{"formula": "C1 O7 Si1 Y2", "sg": "P1̄, #2", "xc": "DFT (r2SCAN)", "density [g/cm³]": 4.36, "energy above competing phases [meV/atom]": -25, "cohesive energy [eV/atom]": 6.79, "experiment": "density 4.47 g/cm³ (iimoriite)"}
{"formula": "yttrium thorium hydride YThH₆", "sg": "Pm3̄, #200", "xc": "DFT (r2SCAN)", "density [g/cm³]": 7.11, "energy above competing phases [meV/atom]": 51, "cohesive energy [eV/atom]": 3.60, "states at Fermi level [per eV per atom]": 0.23}
{"formula": "barium silicide BaSi₃", "sg": "P6₃/mmc, #194", "xc": "r2SCAN+rVV10", "density [g/cm³]": 3.98, "energy above competing phases [meV/atom]": 96, "cohesive energy [eV/atom]": 4.42, "states at Fermi level [per eV per atom]": 0.38}
{"formula": "rubidium copper selenide Rb₃CuSe₂", "sg": "R3̄c, #167", "xc": "r2SCAN+rVV10", "density [g/cm³]": 3.56, "energy above competing phases [meV/atom]": -11, "cohesive energy [eV/atom]": 3.04}
{"formula": "Zr3B4N", "sg": "R-3m", "xc": "DFT (r2SCAN)", "density [g/cm³]": 6.39, "energy above competing phases [meV/atom]": 30, "cohesive energy [eV/atom]": 7.08, "states at Fermi level [per eV per atom]": 0.20}
{"formula": "cesium titanium molybdenum nitride Cs₂TiMoN₄", "sg": "F4̄3m, #216", "xc": "DFT-LDA", "density [g/cm³]": 4.96}
{"formula": "NaBO2", "sg": "Pnma", "xc": "DFT (r2SCAN)", "density [g/cm³]": 2.42, "energy above competing phases [meV/atom]": 43, "cohesive energy [eV/atom]": 5.63, "experiment": "NaBO2 (R-3c): density 2464 kg/m³, or 2.464 g/cm³ (298 K)"}
{"formula": "La1 O1 P1 Zn1", "sg": "R3̄m, #166", "xc": "DFT (r2SCAN)", "density [g/cm³]": 5.64, "energy above competing phases [meV/atom]": -110, "cohesive energy [eV/atom]": 5.00}
{"formula": "barium chromium selenide BaCrSe₂", "sg": "Pmmn, #59", "xc": "DFT (r2SCAN)", "density [g/cm³]": 5.21, "energy above competing phases [meV/atom]": 37, "cohesive energy [eV/atom]": 4.16, "states at Fermi level [per eV per atom]": 0.26}
{"formula": "Tl4CuI5", "sg": "I4/m", "xc": "DFT (PBEsol)", "density [g/cm³]": 7.04}
{"formula": "PdBr4", "sg": "P2/c", "xc": "rev-vdW-DF2", "density [g/cm³]": 5.30}
{"formula": "rubidium silver palladium chloride Rb₂AgPdCl₅", "sg": "P4/mmm, #123", "xc": "DFT-LDA", "density [g/cm³]": 4.03}
{"formula": "SrCaN", "sg": "R3m", "xc": "DFT (r2SCAN)", "density [g/cm³]": 2.94, "energy above competing phases [meV/atom]": 20, "cohesive energy [eV/atom]": 3.66, "states at Fermi level [per eV per atom]": 0.27}
{"formula": "lithium barium cadmium arsenide LiBa₂Cd₂As₃", "sg": "P6₃/mmc, #194", "xc": "r2SCAN+rVV10", "density [g/cm³]": 5.61, "energy above competing phases [meV/atom]": 18, "cohesive energy [eV/atom]": 3.19}
{"formula": "potassium strontium cobalt oxide KSrCo₂O₄", "sg": "I4̄, #82", "xc": "r2SCAN+U", "density [g/cm³]": 4.37, "energy above competing phases [meV/atom]": 59}
{"formula": "lithium niobium tungsten oxide LiNbWO₆", "sg": "P3, #143", "xc": "DFT (PBEsol)", "density [g/cm³]": 6.51}
{"formula": "PdPt₃ intermetallic", "sg": "P6₃/mmc, #194", "xc": "DFT (r2SCAN)", "density [g/cm³]": 18.82, "energy above competing phases [meV/atom]": 61, "cohesive energy [eV/atom]": 5.25, "states at Fermi level [per eV per atom]": 1.74}
{"formula": "strontium rhodium phosphide SrRh₂P₄", "sg": "I4/mmm, #139", "xc": "DFT (r2SCAN)", "density [g/cm³]": 5.38, "states at Fermi level [per eV per atom]": 0.36}
{"formula": "B2 O9 W2", "sg": "Pc, #7", "xc": "DFT (r2SCAN)", "density [g/cm³]": 4.60, "energy above competing phases [meV/atom]": 47, "cohesive energy [eV/atom]": 6.50}
{"formula": "sodium tantalum sulfide NaTaS₃", "sg": "Pnma, #62", "xc": "DFT (r2SCAN)", "density [g/cm³]": 4.97, "energy above competing phases [meV/atom]": 91, "cohesive energy [eV/atom]": 4.72}
{"formula": "LaTeCl", "sg": "Pnma", "xc": "r2SCAN+rVV10", "density [g/cm³]": 5.92, "cohesive energy [eV/atom]": 5.05}
{"formula": "lanthanum aluminum hydride LaAlH₆", "sg": "R3̄m, #166", "xc": "r2SCAN+rVV10", "density [g/cm³]": 3.73, "energy above competing phases [meV/atom]": -52, "cohesive energy [eV/atom]": 3.19}
{"formula": "F4 H3 N1 O2", "sg": "P1, #1", "xc": "rev-vdW-DF2", "density [g/cm³]": 1.84, "energy above competing phases [meV/atom]": 3}
{"formula": "Cl1 Ir1 Te1", "sg": "P4₂/mmc, #131", "xc": "r2SCAN+rVV10", "density [g/cm³]": 7.71, "energy above competing phases [meV/atom]": 90, "cohesive energy [eV/atom]": 4.23, "states at Fermi level [per eV per atom]": 0.13}